With PET-MAD-S 1.6 (machine-learned potential), we obtain for In3AlPSb3 (P3m1) (remark: metallic, and in good metals electrons carry most of the heat; the lattice part leaves out scattering by electrons, so may be too high) a lowest zone-center optical phonon frequency (negative if imaginary) of 29.66 cm^-1, a Tr(κ_L)/3 at 300 K of 7.001 W/m-K, a lattice thermal conductivity perpendicular to the c axis at 300 K of 7.628 W/m-K, a κ_L along the c axis at 300 K of 5.748 W/m-K and a mean κ_lat of the monoisotopic crystal at T = 300 K of 7.025 W/m-K. With PET-OMat-S (machine-learned potential), we obtain for monoclinic BaCaAgAuBi2 (C2/m, no. 12) a volume per atom of 30.4 A^3/atom.